Computed values

Calculations on SnHf2Ca2Cl5 (Immm, orthorhombic) with DFT (PBE) yield an electronic DOS in a window of about ±0.2 eV centered on the Fermi energy of 0.318 states/eV per atom.
With DFT (PBE), we obtain for a sheet of TiReS2Se2 an electronic DOS in a window of about ±0.2 eV centered on the Fermi energy of 0.315 states/eV per atom.